First-principles data

We ran r2SCAN+rVV10//rev-vdW-DF2 on the O-transfer step from adsorbed CH2CO to the Ru(10-11) surface, CH2CO* → CH2C* + O* (remark: the same calculation in rev-vdW-DF2 missed its lab check) and found that its intrinsic activation energy of the surface step, from the adsorbed reactant is 0.84 eV and its TS energy vs. gas-phase reactant is -2.03 eV.
We ran r2SCAN-D4//PBE0-D3(BJ) on the gas-phase reaction AlMe2(iPr) → AlHMe2 + propene (remark: the same calculation in ωB97M-V missed its lab check) and found that its ΔH‡_298K for a single step is 104.8 kJ/mol.
We ran DFT (r2SCAN) on an In atom (bonded to 6 O; 3.99 Å from the defect) at an O vacancy holding one H (charge +1; as H on metal; the missing O was bonded to 2 Ga and 2 Zn; nearest metals Zn at 1.6 Å, Zn at 2.2 Å, Ga at 2.3 Å, Ga at 2.6 Å and Ga at 3.5 Å) in amorphous InGaZnO4 (cooled at 3 K/ps) (remark: such values missed their lab check, which had only other elements; a learned potential made the glass) and found that its ¹¹⁵In NMR quadrupolar coupling parameter C_Q is 220 MHz and its asymmetry parameter of the nuclear quadrupole interaction is 0.30.
We ran r2SCAN-D4//PBE0-D3(BJ) on the gas-phase reaction Al(CH3CH(CH2)CH3)Br2 → AlHBr2 + CH3C(CH2)CH3 (remark: the same calculation in ωB97M-V missed its lab check) and found that its ΔH_rxn at 298 K is 115.2 kJ/mol.
We ran harmonic transition-state theory on optB88-vdW//rev-vdW-DF2 on the reaction Mo((CH3)3CN)2* → Mo((CH3)3CN)* + (CH3)3CN* on Si-terminated hexagonal MoSi2(10-11) (remark: the same calculation in rev-vdW-DF2 missed its lab check on barriers) and found that its decadic logarithm of the forward rate coefficient in s⁻¹ at 200 °C is 6.6, its decadic logarithm of the forward rate coefficient in s⁻¹ at 300 °C is 7.8, its decadic logarithm of the forward rate coefficient in s⁻¹ at 400 °C is 8.6 and its base-10 logarithm of the per-site reverse rate constant in s⁻¹ at 300 °C and unit coverages is 3.6.
When NH2/NH-terminated β-Si3N4(0001) (6.0/6.0 per nm²) after swapping 2.0 NH2 per nm² for F (1.50 nm² cell) is calculated with r2SCAN+rVV10, the valence band maximum of the slab's upper half relative to vacuum is -4.89 eV and the LUMO energy of the top half of the slab with respect to the vacuum level is -0.53 eV.
We ran PBEsol + Boltzmann transport with a constant mean free path on TiRh3 (Pm-3m) (r2SCAN structure) (remark: the same calculation in r2SCAN missed its lab check) and found that its apparent carrier conc. n_Hall at 295 K (from magnitude of avg. RH) is 4.99 ×10²² cm⁻³ and its Hall-effect mobility at 295 K per nm of carrier mean free path is 1.80 cm²/Vs.
When the polar o-phase of Hf0.5Zr0.5O2 (Pca2₁) ((111) film at -1% biaxial strain, one quasi-random Hf16Zr16O64 cell, uniform polarization reversal with oxygen crossing the cation planes, through Pbcm) is calculated with DFT (r2SCAN) (remark: the same calculation in r2SCAN+rVV10 missed its lab check; real films switch at far lower fields), the intrinsic coercive field from the maximum slope of the switching path, forward is 16.2 MV/cm and the Ec (intrinsic, max. path slope, backward) is 16.3 MV/cm.
When CsCl-type TiFe (r2SCAN structure) is calculated with DFT (PBEsol), the ρλ at constant λ is 20.4 ×10⁻¹⁶ Ω m².
We ran r2SCAN+rVV10 on a bilayer van der Waals heterostructure of ZrSe2 on GaSe in the antiparallel AbbA AcB configuration (sites lettered from the bottom, anions in capitals, strained to a common lattice) (remark: not checked against measurements) and found that its E − E(AbbA BaC) is 62.69 meV per unit cell, its interlayer gap Δz between the interfacial atomic planes is 3.801 Å and its out-of-plane potential difference (top minus bottom, in vacuum) is -138.3 mV.
We ran LAK on Si on Mo's site in a stack of amorphous Al2O3 between Mo(110) electrodes with 6.2 more O per nm² (in the electrode's outer plane at interface 1, at a site bonded to 6 Mo + 3 O, 8.9×10¹³ per cm²) (remark: one site in one model; only its sign was checked against measurements) and found that its electron barrier shift (positive for an increase in effective work function) is 0.22 eV.
We ran LAK on r2SCAN geometries on an O atom (neighbours Zn at 1.88 Å (which has 3 O), Zn at 2.05 Å (4 O), Zn at 2.06 Å (4 O), In at 2.19 Å (6 O); 3.36 Å from the defect) at an O vacancy holding one H (charge +1; as H on metal; the missing O was bonded to 1 In and 3 Zn; nearest metals Zn at 1.9 Å, Zn at 1.9 Å, Zn at 2.5 Å, In at 2.7 Å and In at 3.3 Å) in a-In-Zn-O (cation ratio In:Zn = 1:3) (remark: such values missed their lab check; a learned potential made the glass; the structure isn't a minimum in HSE06) and found that its C_Q (e²qQ/h) of ¹⁷O is -2.53 MHz and its asymmetry parameter of the nuclear quadrupole interaction is 0.62.
When the gas-phase dissociative electron attachment e⁻ + AlMe2(OEt) → AlMe2 + OEt⁻ is calculated with B2GP-PLYP-D3(BJ)//ωB97X-D3(BJ) (remark: not checked against measurements), the thermodynamic threshold (T = 0 K) is 3.39 eV.
We ran HSE06 on r2SCAN geometries on an In atom (with a share of the trapped electrons; neighbours O at 2.12, 2.17, 2.17, 2.33 and 2.47 Å; nearest metal In at 3.16 Å; 2.07 Å from the defect) at an O vacancy (charge 0; the missing O was bonded to 3 In and 1 Zn; nearest metals In at 1.7 Å, In at 2.1 Å, Zn at 2.3 Å, In at 2.4 Å and Zn at 3.3 Å) in amorphous In-Ga-Zn oxide (In:Ga:Zn = 4:1:1) (remark: such values missed their lab check, which had only other elements; a learned potential made the glass; it may ionize in a larger cell) and found that its ¹¹⁵In NMR quadrupolar coupling parameter C_Q is 274 MHz and its asymmetry parameter of the nuclear quadrupole interaction is 0.61.
We ran DFT (r2SCAN) on N-doped monoclinic Hf0.5Zr0.5O2 (P21/c) with N on 3.12% of anion sites and charge-compensating vacancies on 1.56% of O sites (clamped to the polar phase's (001) plane at +2% biaxial strain, in its own lowest orientation, one quasi-random Hf16Zr16O61N2 cell) (remark: not checked against measurements) and found that its pseudocubic lattice parameter, shortest axis is 5.154 Å, its intermediate pseudo-cubic cell parameter is 5.154 Å and its longest pseudocubic lattice parameter is 5.368 Å.
When a Ga atom (bonded to 5 O at 1.86 to 2.03 Å) in a-In–Ga–Zn–O with cation ratio In:Ga:Zn = 3:1:1 (defect-free, quenched sample 1) is calculated with HSE06 on r2SCAN geometries (remark: such values missed their lab check; a learned potential made the glass), the nuclear quadrupole coupling constant C_Q of ⁷¹Ga is -14.4 MHz.
We ran harmonic transition-state theory on rev-vdW-DF2 on Pt(CH3)3 dissociation into Pt(CH3)2 and CH3 on the Si-terminated (011) surface of PtSi (lattice axes b < a < c) (remark: this method missed its lab check on barriers; a pose with a barely broken bond is lower; no saddle was found on the path) and found that its base-10 logarithm of the per-site reverse rate constant in s⁻¹ at 300 °C and unit coverages is -1.1.
We ran HSE06-D3(BJ)//r2SCAN+rVV10 on the reaction Ni(CO)2* + 2 Cl* → Ni vacancy + NiCl2(CO)2(g) at a top Ni atom (originally bonded to 5 Cl) on (10-14) facet of NiCl2 (1.44 nm² cell) (remark: not checked against measurements) and found that its energy required for desorption of the etch product is 2.08 eV.
When a single In atom on freestanding monolayer h-BN with a single B vacancy whose 3 rim atoms are exchanged for O (at the transition state for passing through) is calculated with r2SCAN+rVV10, the sheet distortion energy (E_dist) is 7.08 eV.
We ran ωB97M-V//ωB97X-D3(BJ) on the gas-phase dissociation AlHMe⁺ → AlH + CH3⁺ (remark: not checked against measurements) and found that its ΔE of dissociation at 0 K is 5.13 eV.
We ran B2GP-PLYP-D3(BJ)//ωB97X-D3(BJ) on the gas-phase dissociative electron attachment e⁻ + GeH2(OH)2 → GeH(OH)2⁻ + H (remark: not checked against measurements) and found that its thermodynamic threshold (T = 0 K) is 1.58 eV.
When an O atom (bonded to 3 In and 1 Zn; 2.57 Å from the defect) at an O vacancy holding two H (charge +2; as one H on metal and a hydroxyl; the missing O was bonded to 4 In and 1 Zn; nearest metals Zn at 2.0 Å, In at 2.3 Å, In at 2.6 Å, In at 2.7 Å and In at 2.8 Å) in a-In-Zn-O (cation ratio In:Zn = 5:1) is calculated with DFT (r2SCAN) (remark: such values missed their lab check; a learned potential made the glass), the C_Q (e²qQ/h) of ¹⁷O is 2.52 MHz and the asymmetry parameter of the nuclear quadrupole interaction is 0.72.
When the reaction IrCl(CO)3(g) + 1/2 chd(g) → Ir(s) + 1/2 C6H6(g) + 3 CO(g) + HCl(g) (chd: 1,3-cyclohexadiene) is calculated with ωB97M(2) with measured sublimation enthalpies (remark: the same calculation in ωB97M-V missed its lab check), the ΔH_rxn(298 K) is 1.67 eV.
We ran PBEsol ΔSCF on r2SCAN geometries on Al_La in hexagonal lanthanum(III) oxide (charge 0, atom: O with 5 La at 2.40 to 2.84 Å, 3.6 Å from the defect) (remark: such values missed their lab check) and found that its O 1s core-level shift relative to the same site in the perfect crystal is -0.25 eV and its O 1s core-level binding energy shift relative to the average over O sites in the perfect crystal is -0.50 eV.
We ran ωB97M-V/C-PCM//B3LYP-D4 on ethylenediamine-promoted hydrolytic cleavage of the Si–N bond of Si(NHSiH3)2(OH)-NHSiH3 (a cluster representing silicon nitride) in water (3 further explicit waters, etchant at 1 mol/L, associative path) (remark: this method missed its lab check) and found that its ΔGPC relative to isolated reactants (T = 25 °C) is -1.8 kJ/mol.
We ran DLPNO-CCSD(T)/CBS//B3LYP-D4 plus ωB97M-V/SMD solvation on Si(OH)(CH3)2(OSi(OH)3) + H2O → Si(OH)2(CH3)2 + Si(OH)4 (in water) (undissociated molecules at 1 mol/L in pure water, no explicit solvent) (remark: checked against only a few measurements) and found that its ΔG at 25 °C is 4.8 kJ/mol.
When C_O in wurtzite zinc(II) oxide (P63mc) (charge -1, spin 1/2, about C1 symmetry, nucleus: Zn with 1 C at 1.95 Å and 3 O at 1.98 to 2.04 Å, 1.95 Å from the atom with the most spin) is calculated with PBEsol on HSE06 geometries (remark: rough, as it's sensitive to the k-mesh; the isotropic part lacks core polarization), the isotropic hyperfine coupling constant of ⁶⁷Zn is 15.5 MHz and the Zn-67 anisotropic HFCC A_dip (A∥ = A_iso + 2A_dip) is 5.21 MHz.
When YRhGe (Pnma) (axes b < a < c) is calculated with DFT (r2SCAN), the lattice parameter along the a axis is 6.933 Å, the b is 4.295 Å and the lattice parameter c is 7.540 Å.
We ran DD-PBE0 on a molecule of O2 occupying an interstice in an amorphous oxide of In and Ga in the atomic ratio 1:5 (at a site beside a void where it rests at charge 0 as a triplet O2 molecule, with O bonded to no metal, and O bonded to Ga at 2.34 Å) (remark: a learned potential made the glass; not checked against measurements, and a related check on crystals missed; one site in one model) and found that its effective two-electron correlation energy (U_eff) is 0.78 eV.
When the reaction Ru(tmm)(CO)3 → Ru(tmm)(CO)2* + CO (Ru(tmm)(CO)3 = tricarbonyl(trimethylenemethane)ruthenium) at a full inhibitor layer of butylphosphonic acid (bound by BuPO3H2 + OH* → PC4H10O3* + H2O; 1.4 per nm²) on amorphous WO3 with an OH density of 4.1 nm⁻², as a model of native W oxide (1.46 nm² cell, gas at 10 Pa) is calculated with transition-state theory on rev-vdW-DF2//r2SCAN+rVV10 (remark: not checked against measurements; an unconfirmed saddle; one patch of a glass that a learned potential made; with estimated vibrations), the log10[k(250 °C)/s⁻¹] for the adsorbed precursor state reacting is -3.7.
When BaHg2Tl2 (P42/mnm) (r2SCAN structure) is calculated with r2SCAN + SOC, the (ρ₀λ)_a, constant mean free path is 49.6 ×10⁻¹⁶ Ω m², the ρ₀λ product along c (constant mean free path approximation) is 24.4 ×10⁻¹⁶ Ω m² and the ρλ (constant λ, from direction-averaged σ) is 36.9 ×10⁻¹⁶ Ω m².
When aqueous [In(C2O4)(OH)(H2O)3] (octahedral, singlet, ligand bound by 2 carboxyl O; ligand, in any protonation state: oxalate) is calculated with ωB97M-V/SMD//B3LYP-D4 with 12 explicit outer waters (remark: a structure keeps a stray imaginary mode), the total outer-water charge (IAO) is 0.24 e.